First-principles data

formula, case, method, remark, net per-cycle Mo growth at 300 °C [atoms/nm²], net per-cycle Mo growth at 400 °C [atoms/nm²]
"thermal ALD of Mo on Mo(111) from Mo((CH3)3CN)2(N(CH3)2)2, then N2H4", "doses: 10 Pa for 2 s then 100 Pa for 10 s, with 5 s purges", a mean-field microkinetic model on optB88-vdW//rev-vdW-DF2 (worse than guessing on published processes), "this model missed its lab check; the model has no sink for the precursor's carbon, so any that stays limits growth; saturation is unsure, as dense layers rebuild the surface; no growth of Mo, with solid MoC favoured; that may be false, as this functional puts deposition too far uphill", 0.00, 0.013